First-principles data

At the HSE06 level, B_Si–Cr_i in c-Si (most stable configuration of each charge state) (remark: a charge isn't stable at this strain) shows a thermodynamic transition level +1/0 above the valence band edge for +2% biaxial strain on (001), in the most stable defect orientation of -0.015 eV.